DFT results

Formula; System; Theory; Remark; O-Hf bond length (min) [Å]; Longest O–Hf bond [Å]; Surface–adsorbate O–Si bond length [Å]
bare monoclinic HfO2(001); "surface O atom (bonded to 2 Hf, and to Si of the adsorbate; 0.1 Å above the adsorbate-free surface's top heavy atom) beside intact adsorbed Si2H6, coverage 0.95 per nm²"; r2SCAN+rVV10; "the surface is metastable, as it has a lower form; at best metastable, as a reacted form is lower; a bond of the surface opens"; 2.11; 2.20; 1.70